First-principles data

Formula	System	Theory	Remark	Lowest-formation-energy charge state with the Fermi level at the valence band edge of amorphous InGa3Zn2O8 [e]	Stable charge q with the Fermi energy at the amorphous InGa3Zn2O8 conduction-band edge [e]
an O vacancy near the interface of amorphous Al2O3 on amorphous InGa3Zn2O8	2.6 Å into the amorphous InGa3Zn2O8 from interface 1	hybrid DFT (HSE06)	one site in one model; shallow levels aren't counted; includes a wider rearrangement of the stack; a lower structure may be missing	2	0.00
missing O atom with S added, near the boundary of amorphous HfO2 on amorphous InGa3Zn2O8	0.7 Å into the amorphous InGa3Zn2O8 from interface 1	DFT (r2SCAN)	one site in one model; shallow levels aren't counted; includes a wider rearrangement of the stack	4	0.00